Calculated properties

crystal & space group & case & functional & remark & result \\
\hline
P$_{4}$SSc$_{8}$Se$_{3}$ & Fmm2 & - & HSE06 & - & density of electronic states g(E) within roughly 0.4 eV on either side of the Fermi level 0.291 states/eV per atom; ΔE$_{mix}$ vs. Pmmn Sc$_{2}$PSe and Pmmn Sc$_{2}$PS 3.395 meV atom⁻¹ \\
CN$_{6}$Nb$_{4}$Ta$_{3}$ & P3m1 & - & GAM & - & density of electronic states g(E) within roughly 0.4 eV on either side of the Fermi level 0.271 states/eV per atom \\
Ir2Cu3Al3 & P3m1 & - & vdW-DF2 & - & density of electronic states g(E) within roughly 0.4 eV on either side of the Fermi level 0.360 states/eV per atom \\
Sc4As3Se & Pm-3m & - & BEEF-vdW & - & density of electronic states g(E) within roughly 0.4 eV on either side of the Fermi level 0.280 states/eV per atom \\
Sc$_{4}$AuZnGa$_{2}$ intermetallic & R-3m & Cu dopant on a Zn site (CuZn), substituted fraction x = 1/4 & HSE06 & doubtful & density of electronic states g(E) within roughly 0.4 eV on either side of the Fermi level 0.436 states/eV per atom \\
AsGa$_{5}$InN$_{5}$ & Cm & Sn dopant on a Ga site (SnGa) (site 2 of 5), substituted fraction x = 1/15 & mBEEF & - & density of electronic states g(E) within roughly 0.4 eV on either side of the Fermi level 0.069 states/eV per atom \\
potassium barium tantalum oxide (KBaTa$_{2}$O$_{6}$) & I4/mmm & N dopant on an O site (NO), substituted fraction x = 1/18 & GGA-PBEsol & - & density of electronic states g(E) within roughly 0.4 eV on either side of the Fermi level 0.145 states/eV per atom \\
Au3In4Bi3 & P3m1 & Cu substituting for Au (next to 3 Au and 4 In), 1 in 9 & HISS & - & density of electronic states g(E) within roughly 0.4 eV on either side of the Fermi level 0.340 states/eV per atom \\
S$_{4}$Te$_{4}$VW$_{3}$ & P3m1 & Se dopant on a Te site ($\mathrm{Se_{Te}}$) (site 2 of 4), substituted fraction x = 1/16 & rVV10 & - & density of electronic states g(E) within roughly 0.4 eV on either side of the Fermi level 0.240 states/eV per atom; DOS spin polarization near E$_{F}$ -14.90 %; net spin magnetic moment per cell 3.705 Bohr magnetons; maximum spin magnetic moment on a single atom 0.802 Bohr magnetons \\
hafnium gallium carbide (Hf$_{5}$Ga$_{2}$C$_{3}$) & C2/m & Si dopant on a C site (SiC) (site 2 of 2), substituted fraction x = 1/9 & optPBE-vdW & - & density of electronic states g(E) within roughly 0.4 eV on either side of the Fermi level 0.304 states/eV per atom \\
AlInSSe & Cm & - & WC & - & density of electronic states g(E) within roughly 0.4 eV on either side of the Fermi level 0.091 states/eV per atom \\
Hf$_{2}$Se$_{5}$Te & Pm & - & r2SCAN+D3(BJ) & - & density of electronic states g(E) within roughly 0.4 eV on either side of the Fermi level 0.096 states/eV per atom; arithmetic mean of the Voigt and Reuss shear moduli 19.39 GPa; VRH-averaged elastic modulus E 48.68 GPa; maximum zone-centre vibrational frequency of the computational cell 277.9 cm^-1; ΔE$_{mix}$ vs. P-1 HfTe$_{3}$ and P-1 HfSe$_{3}$ -5.512 meV atom⁻¹; Hill-averaged Poisson ratio 0.255 \\
Pt$_{3}$In intermetallic & C2/m & Pb dopant on an In site (PbIn), substituted fraction x = 1/8 & GGA-PBEsol & - & density of electronic states g(E) within roughly 0.4 eV on either side of the Fermi level 0.646 states/eV per atom \\
YPd5Al2 & Fmmm & Ga substituting for Al, 1 in 8 & N12 & doubtful & density of electronic states g(E) within roughly 0.4 eV on either side of the Fermi level 0.279 states/eV per atom \\
Y$_{2}$Ir$_{3}$Ga intermetallic & R-3m & Al dopant on a Ga site (AlGa), substituted fraction x = 1/4 & HSE12s+SOC & - & density of electronic states g(E) within roughly 0.4 eV on either side of the Fermi level 0.493 states/eV per atom \\
Ta5CN4 & P-6m2 & B substituting for N (site 2 of 2), 1 in 16 & r2SCAN+SOC & - & density of electronic states g(E) within roughly 0.4 eV on either side of the Fermi level 0.386 states/eV per atom \\